When Ba4Ga4SnSe12 [P-421c] is calculated with HSEsol, the enthalpy of formation is -1.36 eV/atom.
We ran BLYP on A15 trichromium silicide and found that its lattice parameter a is 4.565 Å. Experiment gives Cr3Si (Pm-3n) a = 4.555 Å (A15).